Simulation summary

Task: estimate the rev-vdW-DF2 result for Hacac adsorbed on Al/Ru-terminated RuAl(110) (Hacac: acetylacetone (enol)).
Answer: nearest-neighbour C_ads–Ru_surf distance 2.11 Å, nearest-neighbour O_ads–Al_surf distance 1.99 Å, nearest-neighbour O_ads–Ru_surf distance 2.21 Å, longest intra-adsorbate C-C bond length 1.51 Å and r_max(C–O), adsorbate-internal bonds 1.47 Å